Formula	Symmetry	observed	Theory	Result
Ru4PdGa5	P4/mmm	-	DFT (r2SCAN)	heat of formation -0.40 eV per atom
F9 O3 V4	P1	-	r2SCAN+U	C45 -0.6 GPa; C46 2.4 GPa; C56 24.1 GPa
Ga1 K1 Te3	P1	-	r2SCAN+rVV10	occupied Te 5s band centre relative to the VBM -10.57 eV; Te 5p orbital occupancy per atom 4.4; occupied Te 5p band centre relative to the VBM -1.98 eV
Ni2 O7 Sn2 Sr1	I4/mmm	-	r2SCAN+U	absolute value of the spin moment μS at the Ni site (SOC included) 1.67 Bohr magnetons
Cu1 Pd1 Pt2	P4/mmm	-	DFT (r2SCAN)	magnetization 0.095 T; degree of spin polarisation at the Fermi energy -20 %
LiZn2GaCl6	C2/c	-	r2SCAN+rVV10	volume 25.0 A^3/atom
Au2 K1 Rb1 Te2	P-3m1	-	r2SCAN+rVV10	CIE L* 55; CIE 1976 a* coordinate 1; yellowness (b*) -4; chroma (C*ab) 4
Cs8 Sb2 Se1	Immm	-	r2SCAN+rVV10 shifted to the HSE06 gap	RI at 589 nm (along a) 2.96; refractive index n along [010] at λ = 589 nm 2.88; c-axis refractive index at 589 nm 3.88
N1 Sc2 Ti1 Zn1	P4/mmm	-	DFT (r2SCAN)	compression modulus 130 GPa
CoTe2	Pa-3	CoTe2 (marcasite, Pnnm): density 8 g/cm³ (from X-ray cell)	DFT (r2SCAN)	shear modulus 49.7 GPa; E 121 GPa; Poisson ratio (ν) 0.22; density ρ 8.05 g cm⁻³; bulk modulus 71.2 GPa; universal anisotropy index A^U 0.00
Cu3 La2 Ni1	Pmm2	-	DFT (r2SCAN)	unscreened free-electron (Drude) plasma energy 4.57 eV; minimum unscreened ħω_p over polarizations 3.99 eV; lowest plasmon frequency 11.56 eV; plasmonic figure of merit −ε′/ε″ at 633 nm 0.42; opaque-surface solar absorptance α_sol 37 %; T_vis of a 10 nm film 30 %
Ag2 Ce1 Cl8	C2/c	-	r2SCAN+rVV10	hull distance 78 meV/atom; cohesive energy Ec 3.21 eV per atom; density ρ 3.58 g cm⁻³
Ni9 Sr1 Y2	R-3m	-	DFT (r2SCAN)	compression modulus 129 GPa
Ag6Zn4Al	Cmcm	-	DFT (r2SCAN)	R(450 nm) 73 %; R(550 nm) 79 %; R(633 nm) 82 %; R(650 nm) 82 %
Mn1 Pt6 Rh1	P4/mmm	-	DFT (r2SCAN)	volume 15.0 A^3/atom
Nd4Al2O9	P21/c	-	DFT (r2SCAN)	C11 212 GPa; C12 91.1 GPa; C13 88.6 GPa; C22 226 GPa; C23 90.7 GPa; C33 182 GPa
K3 Li1 O4 Si1	P2₁/c	-	DFT (r2SCAN)	heat of formation -2.33 eV per atom
Co6 Ga1 Mn5	Cmmm	-	DFT (r2SCAN)	C11 391 GPa; C12 67.7 GPa; C13 154 GPa; C22 388 GPa; C23 143 GPa; C33 306 GPa
Ca2 Cr1 O6 Ru1	C2/m	-	hybrid DFT (HSE06)	theoretical bandgap 1.85 eV
C1 Co3 Y1	Pm-3m	-	DFT (r2SCAN)	R(450 nm) 42 %; R(550 nm) 49 %; R(633 nm) 52 %; R(650 nm) 51 %
Bi1 Sb2 Sc4 Te1	P2/m	-	r2SCAN+rVV10	R(450 nm) 42 %; R(550 nm) 42 %; R(633 nm) 40 %; R(650 nm) 39 %
Au3 Fe1 Pd4	P4/mmm	-	DFT (r2SCAN)	imaginary part of the interband dielectric function at 3 eV 11; imaginary part of the interband dielectric function at 5 eV 4.9
As1 Mg1 Rb1 S3	P2₁/m	-	r2SCAN+rVV10 shifted to the HSE06 gap	c-axis refractive index at 589 nm 2.31; refractive index at 589 nm normal to the bc plane 2.83; refractive index n along [010] at λ = 589 nm 3.19
Co2S3	R-3c	-	DFT (r2SCAN)	ratio of bulk modulus to shear modulus 1.49; longitudinal sound velocity vL 7.33 km s⁻¹; transverse elastic wave velocity vt 4.36 km s⁻¹; mean acoustic wave velocity 4.82 km s⁻¹; Debye temp. 596 K; minimal lattice thermal conductivity (k_min) 1.5 W/mK